Task: estimate the r2SCAN+rVV10 result for a lone Re atom on free-standing graphene with a 4-vacancy cluster comprising one C site and its three adjacent sites (at its final position after adsorption) (remark: the spin state depends on the k-mesh).
Answer: Hirshfeld moment of Re 2.16 μB and net spin moment 1 μB

Task: estimate the LDA + Kubo-Greenwood on PBEsol geometries result for antisite disorder in Al3Hf (I4/mmm) (D0₂₂-type, degree of long-range order 0.00 on a scale from 0 (random) to 1 (ordered), no phonons, directionally averaged) (remark: not checked against measurements; a cell changed shape, which a film might not allow).
Answer: residual resistivity 117 μΩ cm

Q: What does r2SCAN with HSE06 band edges give for an indium atom occupying a cerium lattice site in ceria (CeO2) (Fm-3m) (remark: r2SCAN misplaces the host's 4f levels; may be too deep; the host's gap may be too narrow; the carriers probably lie mostly on the host's atoms; this method missed its lab check)?
A: The transition level above valence band (+2/+1) is 0.83 eV, the transition level below conduction band (+2/+1) is 2.80 eV, the transition level above valence band (+1/-1) is 1.16 eV and the transition level below conduction band (+1/-1) is 2.46 eV.

Q: What does detailed balance with unit sticking on r2SCAN+rVV10//rev-vdW-DF2 give for HCl* on Si-terminated IrSi(011) (setting with b < a < c) (remark: the same calculation in rev-vdW-DF2 missed its lab check on binding energies)?
A: The log10 of the desorption rate constant in s⁻¹ (200 °C) is 10.3, the log10 of the desorption rate constant in s⁻¹ (300 °C) is 10.9 and the log10 of the desorption rate constant in s⁻¹ (400 °C) is 11.4.

Task: estimate the DD-r2SCAN result for a complex of a phosphorus atom occupying a nitrogen lattice site and a native nitrogen interstitial in wurtzite gallium nitride (most stable configuration of each charge state) (remark: not checked against measurements).
Answer: transition level above valence band (+1/0) 1.97 eV, pressure coefficient of the transition level's height above the valence band (+1/0) 22 meV/GPa and pressure coefficient of the transition level's depth below the conduction band (+1/0) 16 meV/GPa

Task: estimate the CCSD(T)//ωB97X-D3(BJ) result for the dissociative attachment of a free electron to CrBr4 (gas phase, products CrBr3⁻ and Br) (remark: not checked against measurements; a large triples correction).
Answer: thermochemical threshold energy at 0 K -1.83 eV

Task: estimate the HSE06 result for one H sitting in an O vacancy of amorphous In-Zn oxide having In:Zn = 2:1 (per-site values, averaged) (remark: a learned potential made the glass; not checked against measurements; the RPA puts such levels lower in energy; leaves out sites that trap nothing, so probably too deep for the whole film; some of its traps are shallow in r2SCAN, and may ionise in a larger cell).
Answer: transition level below conduction band (+1/-1) -1.10 eV and transition level below conduction band (+1/-1, after any downhill hop at each charge) -1.28 eV

Task: estimate the transition-state theory on HSE06-D3(BJ)//r2SCAN+rVV10 result for the ligand transfer O* + SO2Cl2 → O-SO2Cl* + Cl*, which hands Cl to a top Hf atom (originally bonded to 6 O) on bare (-111) surface of monoclinic HfO2 (lateral cell area of 1.31 nm²) (remark: not checked against measurements; the barrier may be largely the molecule's release from another site; the ligand ends on another atom).
Answer: log10 of the rate constant of crossing the barrier in s⁻¹ (from the adsorbed state, 150 °C) 8.0, log10 of the rate constant of crossing the barrier in s⁻¹ (from the adsorbed state, 250 °C) 8.8 and log10 of the rate constant of crossing the barrier in s⁻¹ (from the adsorbed state, 350 °C) 9.4